Simulation summary

ordered CdSe<sub>0.25</sub>Te<sub>0.75</sub> [Pc, no. 7], neutral missing Cd atom (VCd) (site 1 of 4), 32 atoms per supercell / PBEsol (remark: doubtful) / net spin magnetic moment per cell 0.431 μ_B / maximum local spin moment 0.059 μ_B
chalcopyrite AgAlSe<sub>2</sub>, Ge atom occupying an Al lattice site (GeAl), 1 of 10 replaced / WC (remark: doubtful: the moment doesn't fit the electron count, so bands are partly filled on this k-mesh) / net spin magnetic moment per cell 0.865 μ_B / maximum local spin moment 0.096 μ_B
CaV<sub>2</sub>O<sub>5</sub> [P2<sub>1</sub>/m, no. 11], P atom occupying an O lattice site (P<sub>O</sub>) (next to 3 V), 1 of 20 replaced / MS-B86bl / net spin magnetic moment per cell 0.999 μ_B / maximum local spin moment 0.991 μ_B
LaScO<sub>3</sub> [P-6m2, no. 187], neutral missing La atom (VLa), 45 atoms per supercell / r²SCAN / net spin magnetic moment per cell 3 μ_B / maximum local spin moment 0.146 μ_B
rutile SnO2 [P42/mnm], Lu substituting for Sn, 1 in 8 / rev-vdW-DF2 (remark: doubtful: the moment doesn't fit the electron count, so bands are partly filled on this k-mesh) / net spin magnetic moment per cell 0.510 μ_B / maximum local spin moment 0.073 μ_B
Na4TiO4 [P-1], neutral Na vacancy (site 2 of 4), 36-atom cell / r²SCAN / net spin magnetic moment per cell 1 μ_B / maximum local spin moment 0.328 μ_B
L12 Pd3Sn [Pm-3m], Rh substituting for Sn, 1 in 8 / AM05 (remark: doubtful) / net spin magnetic moment per cell 0.002 μ_B / maximum local spin moment 0.001 μ_B
Sn2Ge9Si [P3m1], Ga substituting for Ge (site 7 of 9), 1 in 36 / OFR2 (remark: doubtful) / net spin magnetic moment per cell 0.460 μ_B / maximum local spin moment 0.022 μ_B
TaO<sub>2</sub>F [Ima2, no. 46], W atom occupying a Ta lattice site (WTa), 1 of 8 replaced / PBEsol (remark: doubtful: the moment doesn't fit the electron count, so bands are partly filled on this k-mesh) / net spin magnetic moment per cell 0.606 μ_B / maximum local spin moment 0.111 μ_B
4H-SnS<sub>2</sub>, As atom occupying a Sn lattice site (AsSn), 1 of 8 replaced / rVV10 (remark: doubtful) / net spin magnetic moment per cell 0.098 μ_B / maximum local spin moment 0.012 μ_B
BaSrSi [Pnma], Y substituting for Ba, 1 in 8 / BEEF-vdW / net spin magnetic moment per cell 0.920 μ_B / maximum local spin moment 0.195 μ_B
Cs2GeF2Cl4 [I4/mmm], Ga substituting for Ge, 1 in 4 / DD-PBE0 (remark: doubtful) / net spin magnetic moment per cell 1 μ_B
CdHgC<sub>4</sub>N<sub>4</sub>S<sub>4</sub> [P1, no. 1], neutral missing N atom (VN), 28 atoms per supercell / PBEsol (remark: doubtful: it relaxed to a cell whose proportions differ from the given one's by over 8%) / net spin magnetic moment per cell 1 μ_B / maximum local spin moment 0.240 μ_B
SnSe, Sb atom occupying a Sn lattice site (SbSn) in a sheet, 1 of 18 replaced / PBEsol (remark: doubtful) / net spin magnetic moment per cell 1 μ_B / maximum local spin moment 0.149 μ_B
HfO<sub>2</sub> [P4<sub>2</sub>/nmc, no. 137], W atom occupying a Hf lattice site (WHf), 6.25% W substitution / r²SCAN / net spin magnetic moment per cell 2 μ_B / maximum local spin moment 1.118 μ_B
Mg2Cd3ZnS6 [P3m1], Ag substituting for Cd (site 1 of 3), 1 in 12 / r²SCAN (remark: doubtful: the moment doesn't fit the electron count, so bands are partly filled on this k-mesh) / net spin magnetic moment per cell 0.780 μ_B / maximum local spin moment 0.168 μ_B
GaAlBN<sub>3</sub> [P2<sub>1</sub>, no. 4], neutral missing Al atom (VAl), 36 atoms per supercell / r2SCAN+D4 (remark: doubtful: the cell isn't fully relaxed) / net spin magnetic moment per cell 3 μ_B / maximum local spin moment 0.519 μ_B
CsRbAgSb [P2<sub>1</sub>/m, no. 11], neutral missing Cs atom (VCs), 32 atoms per supercell / r²SCAN / net spin magnetic moment per cell 1 μ_B / maximum local spin moment 0.079 μ_B
MgCd<sub>2</sub>S<sub>3</sub> [P3m1, no. 156], neutral missing Cd atom (VCd) (site 1 of 2), 24 atoms per supercell / PBEsol (remark: doubtful: the moment doesn't fit the electron count, so bands are partly filled on this k-mesh) / net spin magnetic moment per cell 0.774 μ_B / maximum local spin moment 0.096 μ_B
MgCdHgS3 [P3m1], Ga substituting for Hg (site 2 of 2), 1 in 6 / r2SCAN+D3(BJ) (remark: doubtful: the moment doesn't fit the electron count, so bands are partly filled on this k-mesh) / net spin magnetic moment per cell 0.556 μ_B / maximum local spin moment 0.053 μ_B
Li<sub>4</sub>Mn<sub>2</sub>Br<sub>7</sub>Cl [Imm2, no. 44], widely separated impurity pair / PBEsol+U / net spin magnetic moment per cell 20 μ_B / maximum local spin moment 4.611 μ_B
LiBaBi [P4/nmm], neutral Bi vacancy, 24-atom cell / HSE06 (remark: doubtful) / net spin magnetic moment per cell 0.500 μ_B / maximum local spin moment 0.009 μ_B
Rb<sub>2</sub>BaO<sub>2</sub> [C2/m, no. 12], La atom occupying a Ba lattice site (LaBa), 1 of 7 replaced / vdW-DF (remark: doubtful) / net spin magnetic moment per cell 0.000 μ_B / maximum local spin moment 0.000 μ_B
Ca<sub>3</sub>SbBr<sub>3</sub> [Pm-3m, no. 221], Sn atom occupying a Sb lattice site (SnSb), 1 of 4 replaced / TPSS (remark: doubtful: the moment doesn't fit the electron count, so bands are partly filled on this k-mesh) / net spin magnetic moment per cell 0.778 μ_B / maximum local spin moment 0.225 μ_B
ilmenite LiNbO<sub>3</sub>, In atom occupying a Nb lattice site (InNb), 1 of 8 replaced / r2SCAN+D3(BJ)-ATM / net spin magnetic moment per cell 2 μ_B / maximum local spin moment 0.479 μ_B
HfMoO<sub>4</sub> [I4<sub>1</sub>/amd, no. 141], Sb atom occupying a Mo lattice site (SbMo), 1 of 4 replaced / PBEsol / net spin magnetic moment per cell 5 μ_B / maximum local spin moment 1.315 μ_B
δ′-SrSiO3 [P21/c], B substituting for Si (site 1 of 2), 1 in 8 / HLE17 / net spin magnetic moment per cell 0.984 μ_B / maximum local spin moment 0.437 μ_B
PdGeS<sub>3</sub>, Au atom occupying a Pd lattice site (AuPd) in a sheet, 1 of 4 replaced / LDA (remark: doubtful) / net spin magnetic moment per cell 0.000 μ_B / maximum local spin moment 0.000 μ_B
In<sub>5</sub>GaP<sub>6</sub> [Cm, no. 8], neutral missing In atom (VIn) (site 4 of 5), 36 atoms per supercell / r2SCAN+D3(BJ) (remark: doubtful: the moment doesn't fit the electron count, so bands are partly filled on this k-mesh) / net spin magnetic moment per cell 2.216 μ_B / maximum local spin moment 0.464 μ_B
RbMgBO3 [P213], neutral B interstitial, 24-atom cell / PBEsol / net spin magnetic moment per cell 1 μ_B / maximum local spin moment 0.122 μ_B / median optical transition energy 10.43 eV
cubic GaP, Se atom occupying a Ga lattice site (SeGa), 12.5% Se substitution / r²SCAN (remark: doubtful) / net spin magnetic moment per cell 0.312 μ_B / maximum local spin moment 0.071 μ_B
alpha-NiMoO4 [C2/m], Ru substituting for Ni (site 1 of 2), 1 in 4 / r²SCAN / net spin magnetic moment per cell 6 μ_B / maximum local spin moment 1.647 μ_B